Calculated properties

Task: estimate the LAK on r2SCAN geometries result for an O atom (bonded to 2 In and 2 Zn; 3.48 Å from the defect) at interstitial H (charge -1; as a hydroxyl; nearest metals Zn at 2.5 Å, In at 2.5 Å, In at 2.7 Å, Zn at 2.7 Å and Zn at 2.8 Å) in a-InGaZnO₄ obtained at a quenching rate of 270 K ps⁻¹ (remark: such values missed their lab check; a learned potential made the glass; the structure isn't a minimum in HSE06; it may ionize in a larger cell; metals trap two of the electrons, and in HSE06 such forms are almost never as stable as charge +1; includes a lasting rearrangement of the glass).
Answer: ¹⁷O C_Q -2.09 MHz

Q: What does HSE06 on r2SCAN geometries give for an O atom (bonded to 2 In and 2 Zn; 3.66 Å from the defect) at an O vacancy (charge +2; the missing O was bonded to 1 In, 2 Ga and 1 Zn; nearest metals Zn at 2.0 Å, In at 2.1 Å, Ga at 2.2 Å, Ga at 2.3 Å and In at 3.7 Å) in non-crystalline In–Ga–Zn oxide with [In]:[Ga]:[Zn] = 3:1:2 (remark: such values missed their lab check; a learned potential made the glass; includes a lasting rearrangement of the glass; the sign means little, as η is near 1)?
A: The ¹⁷O C_Q is 2.44 MHz.

Q: What does HSE06 on r2SCAN geometries give for an O atom (bonded to 3 In and 1 Ga; 3.06 Å from the defect) at interstitial H (charge -1; as H on metal; nearest metals In at 1.7 Å, In at 2.1 Å, Zn at 2.5 Å, In at 3.2 Å and In at 3.4 Å) in non-crystalline In–Ga–Zn oxide with [In]:[Ga]:[Zn] = 2:1:1 (remark: such values missed their lab check; a learned potential made the glass; usually not the lowest form at this charge; includes a lasting rearrangement of the glass)?
A: The ¹⁷O C_Q is 3.28 MHz.

Q: What does LAK on r2SCAN geometries give for an O atom (bonded to 1 Ga and 3 Zn; 3.92 Å from the defect) at an O vacancy holding one H (charge +1; as H on metal; the missing O was bonded to 2 Ga and 1 Zn; nearest metals Ga at 1.7 Å, Zn at 2.9 Å, Ga at 3.0 Å, Zn at 3.4 Å and Zn at 3.4 Å) in amorphous GaZnO_x (Ga/Zn = 1/2) (remark: such values missed their lab check; a learned potential made the glass)?
A: The ¹⁷O C_Q is -2.55 MHz.

Task: estimate the r2SCAN meta-GGA result for an O atom (bonded to 1 Ga and 2 Zn; 2.64 Å from the defect) at interstitial H (charge -1; as H on metal; nearest metals Ga at 1.6 Å, Zn at 1.9 Å, Zn at 2.6 Å, Ga at 2.7 Å and Ga at 3.1 Å) in non-crystalline In–Ga–Zn oxide with [In]:[Ga]:[Zn] = 1:3:6 (remark: such values missed their lab check; a learned potential made the glass; usually not the lowest form at this charge).
Answer: ¹⁷O C_Q 4.19 MHz and asymmetry parameter of the nuclear quadrupole interaction 0.45

Task: estimate the HSE06 on r2SCAN geometries result for an O atom (bonded to 1 In, 1 Ga and 1 Zn; to 2 In, 1 Ga and 1 Zn without the defect; 3.60 Å from the defect) at interstitial H (charge -1; as a hydroxyl; nearest metals Zn at 2.6 Å, Ga at 2.6 Å, In at 2.8 Å, Ga at 2.9 Å and Zn at 3.3 Å) in amorphous In-Ga-Zn oxide (In:Ga:Zn = 3:2:1) (remark: such values missed their lab check; a learned potential made the glass; metals trap two of the electrons, and in HSE06 such forms are almost never as stable as charge +1; includes a lasting rearrangement of the glass).
Answer: ¹⁷O C_Q 5.12 MHz

Task: estimate the r2SCAN meta-GGA result for an O atom (bonded to 2 In and 1 Zn; 3.34 Å from the defect) at interstitial H (charge +1; as a hydroxyl; nearest metals In at 2.6 Å, Zn at 2.7 Å, In at 2.7 Å, In at 2.7 Å and In at 2.8 Å) in non-crystalline In–Ga–Zn oxide with [In]:[Ga]:[Zn] = 2:1:2 (remark: such values missed their lab check; a learned potential made the glass).
Answer: ¹⁷O C_Q 4.27 MHz and asymmetry parameter of the nuclear quadrupole interaction 0.59

Task: estimate the HSE06 on r2SCAN geometries result for an O atom (bonded to 2 In, 1 Ga and 1 Zn; 3.02 Å from the defect) at an O vacancy holding one H (charge +1; as H on metal; the missing O was bonded to 1 In, 1 Ga and 2 Zn; nearest metals In at 2.0 Å, Zn at 2.3 Å, Zn at 2.4 Å, Ga at 2.7 Å and Zn at 3.5 Å) in non-crystalline In–Ga–Zn oxide with [In]:[Ga]:[Zn] = 1:1:2 (remark: such values missed their lab check; a learned potential made the glass; includes a lasting rearrangement of the glass).
Answer: ¹⁷O C_Q -3.95 MHz

Q: What does HSE06 on r2SCAN geometries give for an O atom (bonded to 3 Ga at 1.84 to 1.96 Å) in amorphous In-Ga-Zn oxide (In:Ga:Zn = 2:2:1) (defect-free, quenched sample 1) (remark: such values missed their lab check; a learned potential made the glass)?
A: The ¹⁷O C_Q is 5.41 MHz.

Task: estimate the HSE06 on r2SCAN geometries result for an O atom (bonded to 1 In and 2 Ga; 3.13 Å from the defect) at an O vacancy holding one H (charge +1; as H on metal; the missing O was bonded to 1 In and 2 Ga; nearest metals Zn at 2.0 Å, In at 2.3 Å, Ga at 2.7 Å, Ga at 3.1 Å and Ga at 3.4 Å) in amorphous In-Ga-Zn oxide (In:Ga:Zn = 1:4:1) (remark: such values missed their lab check; a learned potential made the glass; includes a lasting rearrangement of the glass).
Answer: ¹⁷O C_Q 3.95 MHz

Task: estimate the LAK on r2SCAN geometries result for an O atom (bonded to 2 In and 1 Ga; 3.93 Å from the defect) at interstitial H (charge -1; as a hydroxyl; nearest metals Zn at 2.3 Å, Zn at 2.4 Å, Ga at 2.5 Å, In at 2.7 Å and In at 3.0 Å) in non-crystalline In–Ga–Zn oxide with [In]:[Ga]:[Zn] = 1:2:1 (remark: such values missed their lab check; a learned potential made the glass; metals trap two of the electrons, and in HSE06 such forms are almost never as stable as charge +1; the sign means little, as η is near 1).
Answer: ¹⁷O C_Q 4.03 MHz

Task: estimate the LAK on r2SCAN geometries result for an O atom (bonded to 3 In and 1 Zn at 1.95 to 2.24 Å) in non-crystalline In–Ga–Zn oxide with [In]:[Ga]:[Zn] = 5:1:3 (defect-free, quenched sample 3) (remark: such values missed their lab check; a learned potential made the glass).
Answer: ¹⁷O C_Q 3.42 MHz

Task: estimate the r2SCAN meta-GGA result for an O atom (bonded to 4 In; 2.69 Å from the defect) at interstitial H (charge -1; as H on metal; nearest metals In at 1.9 Å, In at 2.0 Å, In at 2.2 Å, In at 3.2 Å and Zn at 3.3 Å) in amorphous InZnO_x (In/Zn = 5/1) (remark: such values missed their lab check; a learned potential made the glass; usually not the lowest form at this charge).
Answer: ¹⁷O C_Q 2.47 MHz and asymmetry parameter of the nuclear quadrupole interaction 0.16

Task: estimate the HSE06 on r2SCAN geometries result for an O atom (bonded to 2 In and 2 Ga; 3.37 Å from the defect) at an O vacancy holding one H (charge +1; as H on metal; the missing O was bonded to 3 In and 1 Ga; nearest metals Ga at 1.9 Å, In at 2.2 Å, In at 2.5 Å, In at 2.8 Å and In at 3.2 Å) in amorphous InGaO_x (In/Ga = 1/1) (remark: such values missed their lab check; a learned potential made the glass).
Answer: ¹⁷O C_Q 2.25 MHz

Task: estimate the r2SCAN meta-GGA result for an O atom (bonded to 2 In and 1 Ga at 1.83 to 2.18 Å) in non-crystalline In–Ga–Zn oxide with [In]:[Ga]:[Zn] = 3:1:1 (defect-free, quenched sample 2) (remark: such values missed their lab check; a learned potential made the glass).
Answer: ¹⁷O C_Q 3.75 MHz and asymmetry parameter of the nuclear quadrupole interaction 0.56

Task: estimate the HSE06 on r2SCAN geometries result for an O atom (bonded to 2 Ga and 2 Zn at 1.89 to 2.25 Å) in amorphous In-Ga-Zn oxide (In:Ga:Zn = 1:3:2) (defect-free, quenched sample 4) (remark: such values missed their lab check; a learned potential made the glass).
Answer: ¹⁷O C_Q -2.51 MHz

Task: estimate the LAK on r2SCAN geometries result for an O atom (bonded to 4 In at 2.14 to 2.28 Å) in amorphous In-Ga-Zn oxide (In:Ga:Zn = 4:2:3) (defect-free, quenched sample 4) (remark: such values missed their lab check; a learned potential made the glass).
Answer: ¹⁷O C_Q 2.07 MHz

Q: What does LAK on r2SCAN geometries give for an O atom (bonded to 2 In and 1 Zn; 2.79 Å from the defect) at interstitial H (charge -1; as a hydroxyl; nearest metals Zn at 2.5 Å, Zn at 2.6 Å, In at 2.7 Å, In at 2.8 Å and Zn at 2.9 Å) in non-crystalline In–Ga–Zn oxide with [In]:[Ga]:[Zn] = 1:1:4 (remark: such values missed their lab check; a learned potential made the glass; it may ionize in a larger cell; metals trap two of the electrons, and in HSE06 such forms are almost never as stable as charge +1)?
A: The ¹⁷O C_Q is 3.26 MHz.

Q: What does HSE06 on r2SCAN geometries give for an O atom (bonded to 3 In and 1 Ga at 1.94 to 2.51 Å) in amorphous In-Ga oxide (In:Ga = 2:1) (defect-free, quenched sample 1) (remark: such values missed their lab check; a learned potential made the glass)?
A: The ¹⁷O C_Q is -2.87 MHz.

Q: What does HSE06 on r2SCAN geometries give for an O atom (bonded to 4 In; 3.27 Å from the defect) at an O vacancy holding two H (charge 0; as two H on metals; the missing O was bonded to 3 In; nearest metals In at 1.9 Å, In at 2.1 Å, In at 2.1 Å, In at 3.7 Å and In at 3.7 Å) in amorphous InGaO_x (In/Ga = 3/1) (remark: such values missed their lab check; a learned potential made the glass)?
A: The ¹⁷O C_Q is -0.94 MHz.

Q: What does r2SCAN meta-GGA give for an O atom (bonded to 2 In and 2 Zn; 2.90 Å from the defect) at interstitial H (charge +1; as a hydroxyl; nearest metals Zn at 2.3 Å, Zn at 2.5 Å, In at 2.5 Å, In at 2.7 Å and In at 2.9 Å) in amorphous In-Ga-Zn oxide (In:Ga:Zn = 5:1:6) (remark: such values missed their lab check; a learned potential made the glass)?
A: The ¹⁷O C_Q is 2.15 MHz and the asymmetry parameter of the nuclear quadrupole interaction is 0.13.

Task: estimate the r2SCAN meta-GGA result for an O atom (bonded to 2 Ga and 1 Zn at 1.86 to 1.99 Å) in amorphous GaZnO_x (Ga/Zn = 1/1) (defect-free, quenched sample 2) (remark: such values missed their lab check; a learned potential made the glass).
Answer: ¹⁷O C_Q 4.89 MHz and asymmetry parameter of the nuclear quadrupole interaction 0.28

Q: What does HSE06 on r2SCAN geometries give for an O atom (neighbours Zn at 1.94 Å (which has 4 O), Zn at 1.99 Å (4 O), In at 2.10 Å (6 O), In at 2.25 Å (5 O); 2.75 Å from the defect) at an O vacancy holding one H (charge -1; as H on metal; the missing O was bonded to 2 In and 1 Zn; nearest metals Zn at 1.8 Å, In at 2.1 Å, In at 2.3 Å, In at 3.3 Å and In at 3.4 Å) in non-crystalline In–Ga–Zn oxide with [In]:[Ga]:[Zn] = 2:1:3 (remark: such values missed their lab check; a learned potential made the glass; metals trap two of the electrons, and in HSE06 such forms are almost never as stable as charge +1; includes a lasting rearrangement of the glass)?
A: The ¹⁷O C_Q is -2.30 MHz and the asymmetry parameter of the nuclear quadrupole interaction is 0.37.

Task: estimate the LAK on r2SCAN geometries result for an O atom (bonded to 3 Ga; 3.87 Å from the defect) at interstitial H (charge +1; as a hydroxyl; nearest metals Ga at 2.5 Å, Ga at 2.6 Å, Ga at 2.6 Å, Ga at 3.2 Å and Ga at 3.3 Å) in amorphous Ga₂O₃ (remark: such values missed their lab check; a learned potential made the glass).
Answer: ¹⁷O C_Q 4.14 MHz